Compound & System & Method & Remark & Change in ideal work of separation per segregant atom, Rice-Wang thermodynamic model, segregant remaining at its as-fractured site (negative if embrittling) [eV] \\
\hline
As at the bcc Mo Σ17 (530)[001] symmetric tilt grain boundary & area per solute atom of 0.87 nm² & RPBE & only its sign in r2SCAN was checked against measurements & -1.80 \\